| Crystal | Case | Method | Remark | Specific resistance added to the clean boundary's [fΩ m²] | Specific resistance [fΩ m²] | Mean electron reflection probability [%] | Landauer conductance per area [×10¹⁵ S/m²] |
|---|---|---|---|---|---|---|---|
| Mn-doped Σ3 (112)[1-10] symmetric tilt grain boundary of fcc Cu | substitutional at Cu site, 1.6 solute atoms/nm² | r2SCAN + Landauer transport | this method missed its lab check on pure metals' clean boundaries; the functionals differ widely on the added resistance; what a magnetic solute adds depends strongly on the functional; may not be converged | 0.041 | 0.146 | 14.2 | 0.9674 |